Crystal  Space group  System  Theory  Calculated energy band gap [eV]  experimental value
tetragonal Au₅Ni  P4/mmm  using the Pt₅Ni cell parameters  AM05  0.00  -
trigonal Rh₂In₃  P3̄m1  under 8 GPa  HSE06  0.00  -
rhombohedral RbNCO  R3m  -  PBEsol  4.33  -
ceria (CeO₂)  Fm3̄m  (111) in-plane biaxial strain of +1%  optPBE-vdW  1.77  unstrained CeO2 (Fm-3m): band gap 3.2 eV (bulk)
tetragonal VF₅  P4/n  under 1.5 GPa  evGW@r2SCAN  9.42  -
Mo3W3Pt2  C2  -  r2SCAN  0.00  -
L21 MgSnNi₂  -  -  HSE06  0.00  -
orthorhombic Ta₄Pt  Fmmm  -  HSE06  0.00  -
rhombohedral Rb₂K₂BeAsP  R3m  -  r2SCAN  1.22  -
InP  Cmc21  -  r2SCANh  1.60  InP (F-43m): band gap 1.34 eV (298 K)
cubic RuSn  Pm3̄m  -  r2SCAN+SOC  0.00  -
orthorhombic ScTi₂N₂  Immm  -  HSE06  0.00  -
cubic BP  -  -3.6% equibiaxial strain in (111), other strain components zero  evGW0@PBEsol  1.69  unstrained BP (F-43m): band gap 2.0 eV (298 K)
trigonal Hf₂N₂Se  P3̄m1  -  HSE06  1.43  -
rhombohedral InAlPSb  R3m  using the InAlAsSb cell parameters  HISS  0.55  -
tetragonal NiSi  P4/nmm  -  HSE06  0.00  NiSi (Pnma): band gap 0 eV (metallic, no gap)